First-principles data

1. C14 Co3Mo2Si: DFT-PBEsol shear modulus G 159 GPa, Young's modulus 404 GPa
2. PtC8S4F12 in P21/c: r2SCAN+D4 shear modulus G 5 GPa, Young's modulus 12 GPa
3. orthorhombic InNiMg in Fddd: DFT-PBEsol shear modulus G 39 GPa, Young's modulus 101 GPa
4. orthorhombic Ti2Ba3O7 in Fmm2: DFT-r2SCAN shear modulus G 53 GPa, Young's modulus 135 GPa
5. monoclinic Pb2MgB2O6 in C2/m: DFT-r2SCAN shear modulus G 24 GPa, Young's modulus 65 GPa
6. CuC2N3H2 in P-1: r2SCAN+rVV10 shear modulus G 13 GPa, Young's modulus 34 GPa
7. monoclinic P2Te4O13 in P2_1/c: r2SCAN+rVV10 shear modulus G 29 GPa, Young's modulus 74 GPa
8. triclinic ScKHBP2O9 in P-1: DFT-r2SCAN shear modulus G 33 GPa, Young's modulus 84 GPa
9. rhombohedral BiAsTeSe2 in R3m: r2SCAN+rVV10 shear modulus G 22 GPa, Young's modulus 55 GPa
10. wurtzite-kesterite ZnAg2SiS4: r2SCAN+rVV10 shear modulus G 19 GPa, Young's modulus 53 GPa
11. hexagonal CdSHCl in P6_3mc: r2SCAN+rVV10 shear modulus G 7 GPa, Young's modulus 19 GPa
12. rhombohedral Sb3AsTe3 in R-3m: r2SCAN+rVV10 shear modulus G 22 GPa, Young's modulus 55 GPa
13. hexagonal La3Ba2Si7 in P-62m: DFT-r2SCAN shear modulus G 32 GPa, Young's modulus 81 GPa
14. rhombohedral Sr3YB3O9 in R-3: DFT-r2SCAN shear modulus G 40 GPa, Young's modulus 99 GPa
15. monoclinic Sc3SiTe2 in C2/m: r2SCAN+rVV10 shear modulus G 46 GPa, Young's modulus 114 GPa
16. monoclinic In5Te6 in C2/m: r2SCAN+rVV10 shear modulus G 23 GPa, Young's modulus 59 GPa
17. RbZr5S8 in C2/m: DFT-r2SCAN shear modulus G 33 GPa, Young's modulus 84 GPa
18. CaFeO(AsO4) in P-1: r2SCAN+U shear modulus G 52 GPa, Young's modulus 134 GPa
19. rhombohedral Mn3TeO6 in R-3: r2SCAN+U shear modulus G 51 GPa, Young's modulus 136 GPa
20. orthorhombic InYSe3 in Cmc2_1: r2SCAN+rVV10 shear modulus G 14 GPa, Young's modulus 36 GPa
21. trigonal Y2CaTe3 in P-3m1: r2SCAN+rVV10 shear modulus G 25 GPa, Young's modulus 65 GPa
22. NaGaO2 in Pna21: DFT-r2SCAN shear modulus G 35 GPa, Young's modulus 91 GPa
23. triclinic V8GaZn16Bi7O48 in P1: DFT-r2SCAN shear modulus G 32 GPa, Young's modulus 85 GPa
24. monoclinic NaHSO4·H2O in Cc: r2SCAN+rVV10 shear modulus G 15 GPa, Young's modulus 38 GPa